Simulation summary

At the HSE06 level, Ni₂PdPtSn₂ (space group P4mm, tetragonal) shows a calculated band-gap energy of 0.00 eV. At the r²SCAN+U level, CoO₆ScSr₂ (space group C2/m, monoclinic) shows a calculated band-gap energy of 0.00 eV.